DFT results

r²SCAN gives NbW₂Mo in Fm-3m, no. 225 a C_abs/V of a small sphere in water (400–700 nm) of 11 μm²/μm³ and a C_abs/V of a small sphere in water (700–1350 nm) of 3.9 μm²/μm³. r²SCAN gives Na₄PaO₅ in I4/m, no. 87 a C_abs/V of a small sphere in water (400–700 nm) of 12 μm²/μm³ and a C_abs/V of a small sphere in water (700–1350 nm) of 3.3 μm²/μm³. r²SCAN gives Ni₃Au₂Ga₂ in R-3m, no. 166 a C_abs/V of a small sphere in water (400–700 nm) of 22 μm²/μm³ and a C_abs/V of a small sphere in water (700–1350 nm) of 5.4 μm²/μm³. r²SCAN predicts that Y₅GeAs₄ in I4/m, no. 87 has a C_abs/V of a small sphere in water (400–700 nm) of 15 μm²/μm³ and a C_abs/V of a small sphere in water (700–1350 nm) of 9.6 μm²/μm³. r²SCAN gives Sr₂Ca₄As₃F₂ in I4/mmm, no. 139 a C_abs/V of a small sphere in water (400–700 nm) of 5.3 μm²/μm³ and a C_abs/V of a small sphere in water (700–1350 nm) of 6.4 μm²/μm³. r2SCAN+rVV10 gives ZrTeS in Pm, no. 6 a C_abs/V of a small sphere in water (400–700 nm) of 13 μm²/μm³ and a C_abs/V of a small sphere in water (700–1350 nm) of 6.6 μm²/μm³. r²SCAN gives LaMgRhGe₂ in I-4m2, no. 119 a C_abs/V of a small sphere in water (400–700 nm) of 17 μm²/μm³ and a C_abs/V of a small sphere in water (700–1350 nm) of 6.5 μm²/μm³. r²SCAN predicts that LaAuIn₃ in I4mm, no. 107 has a C_abs/V of a small sphere in water (400–700 nm) of 12 μm²/μm³ and a C_abs/V of a small sphere in water (700–1350 nm) of 4.2 μm²/μm³. r²SCAN predicts that Sr₂NiRh₃Sb₄ in P-4m2, no. 115 has a C_abs/V of a small sphere in water (400–700 nm) of 30 μm²/μm³ and a C_abs/V of a small sphere in water (700–1350 nm) of 7.6 μm²/μm³. r²SCAN gives MgTiCo2 in P4/mmm a C_abs/V of a small sphere in water (400–700 nm) of 12 μm²/μm³ and a C_abs/V of a small sphere in water (700–1350 nm) of 3.6 μm²/μm³. r²SCAN predicts that BaCu₃Si in P4/nmm, no. 129 has a C_abs/V of a small sphere in water (400–700 nm) of 22 μm²/μm³ and a C_abs/V of a small sphere in water (700–1350 nm) of 6.4 μm²/μm³. r²SCAN gives Sc₃Mg₂Zn₂ in C2/m, no. 12 a C_abs/V of a small sphere in water (400–700 nm) of 20 μm²/μm³ and a C_abs/V of a small sphere in water (700–1350 nm) of 6.6 μm²/μm³. r²SCAN gives Ta2PdPt9 in P4/mmm a C_abs/V of a small sphere in water (400–700 nm) of 9.3 μm²/μm³ and a C_abs/V of a small sphere in water (700–1350 nm) of 2.7 μm²/μm³. r²SCAN gives Y₄SiAs₂Se in I-4m2, no. 119 a C_abs/V of a small sphere in water (400–700 nm) of 13 μm²/μm³ and a C_abs/V of a small sphere in water (700–1350 nm) of 7.2 μm²/μm³. r²SCAN predicts that Sr₆In₂Ga in Fmmm, no. 69 has a C_abs/V of a small sphere in water (400–700 nm) of 48 μm²/μm³ and a C_abs/V of a small sphere in water (700–1350 nm) of 6.9 μm²/μm³. r²SCAN gives Sc2NTe in R-3m a C_abs/V of a small sphere in water (400–700 nm) of 13 μm²/μm³ and a C_abs/V of a small sphere in water (700–1350 nm) of 9.9 μm²/μm³. r²SCAN gives LaPt₂Al in Pnma, no. 62 a C_abs/V of a small sphere in water (400–700 nm) of 15 μm²/μm³ and a C_abs/V of a small sphere in water (700–1350 nm) of 5.5 μm²/μm³. r²SCAN predicts that Cu₂Au₆Ge in C2/m, no. 12 has a C_abs/V of a small sphere in water (400–700 nm) of 20 μm²/μm³ and a C_abs/V of a small sphere in water (700–1350 nm) of 3.3 μm²/μm³. r²SCAN gives La₄CoSnSb in Cmcm, no. 63 a C_abs/V of a small sphere in water (400–700 nm) of 15 μm²/μm³ and a C_abs/V of a small sphere in water (700–1350 nm) of 6.0 μm²/μm³. r2SCAN+rVV10 predicts that AgBi₂ in C2/m, no. 12 has a C_abs/V of a small sphere in water (400–700 nm) of 17 μm²/μm³ and a C_abs/V of a small sphere in water (700–1350 nm) of 3.3 μm²/μm³. r²SCAN predicts that Sc₃MgO in Cm, no. 8 has a C_abs/V of a small sphere in water (400–700 nm) of 25 μm²/μm³ and a C_abs/V of a small sphere in water (700–1350 nm) of 6.0 μm²/μm³. r²SCAN predicts that Zr₂Ni₂Ga in Immm, no. 71 has a C_abs/V of a small sphere in water (400–700 nm) of 17 μm²/μm³ and a C_abs/V of a small sphere in water (700–1350 nm) of 4.7 μm²/μm³. r²SCAN gives Sc₃IrO in Cmcm, no. 63 a C_abs/V of a small sphere in water (400–700 nm) of 19 μm²/μm³ and a C_abs/V of a small sphere in water (700–1350 nm) of 6.3 μm²/μm³. r²SCAN predicts that Ba2Pd6SnAs in R-3m has a C_abs/V of a small sphere in water (400–700 nm) of 21 μm²/μm³ and a C_abs/V of a small sphere in water (700–1350 nm) of 6.9 μm²/μm³.